DFT results

barium yttrium fluoride BaY3F11 in Pmma / r2SCAN shifted to the HSE06 gap / RI at 589 nm (along a): 1.40 / n_b(589 nm): 1.41 / index of refraction along c at a wavelength of 589 nm: 1.40